Computed values

Task: estimate the DFT-r2SCAN result for the neutral N$_\text{P}$ defect in Al$_{3}$GaN$_{3}$P (Amm2) (64-atom cell).
Answer: mean outward relaxation of the nearest neighbours around the defect -0.279 Å and greatest distance moved by any host atom 0.289 Å